Crystal & Symmetry & Functional & Hole effective mass along [010] [m_e] & Hole mass 2° off the a-axis [m_e] \\
\hline
KB₄O₆F & Cc & r²SCAN & 4.1 & 12 \\